Calculations on W4Si3Ge5 [Imm2] (at 10 GPa) with r²SCAN yield a d_max from Ge to its first coordination shell of 2.704 Å and a relative volume change of -4.330 %.
Calculations on TiNiGe [Pnma] (-1% uniaxial strain along [010]) with r²SCAN yield a d_max from Ge to its first coordination shell of 2.668 Å and an average lateral strain of 0.314 %.
With r²SCAN, we obtain for Sr6SiGeO2 [Imm2] a d_max from Ge to its first coordination shell of 3.982 Å.
With r²SCAN, we obtain for Pd3Cu2Ge [Cmmm] (-3% uniaxial strain along [010]) a d_max from Ge to its first coordination shell of 2.836 Å and an average lateral strain of 1.261 %.
Calculations on GeSiO4 [Cmmm, #65] (pressurized to 8 GPa) with r²SCAN yield a d_max from Ge to its first coordination shell of 1.891 Å and a relative volume change of -2.669 %.
Calculations on Cu2HgGeTe2SSe [Cm, #8] (+1.2% strain applied along the [001] axis) with r²SCAN yield a d_max from Ge to its first coordination shell of 2.607 Å and an average lateral strain of -0.368 %.
Calculations on Sn2Si3Ge3 [Pm, #6] (+1% strain applied along the [001] axis) with r²SCAN yield a d_max from Ge to its first coordination shell of 2.653 Å and an average lateral strain of -0.180 %.
With r²SCAN, we obtain for HfZrTi2Ta4Ge4 [Amm2] (at 8 GPa) a d_max from Ge to its first coordination shell of 2.759 Å and a relative volume change of -4.492 %.
Calculations on Ge2SSe3 [Cm, #8] ((001) biaxial strain, ε = -1.2%) with r²SCAN+D3(BJ) yield a d_max from Ge to its first coordination shell of 2.362 Å and a (001) out-of-plane strain of 0.473 %.
Calculations on AuGeAs2 [C2/m, #12] (pressurized to 20 GPa) with r²SCAN yield a d_max from Ge to its first coordination shell of 2.591 Å and a relative volume change of -16.53 %.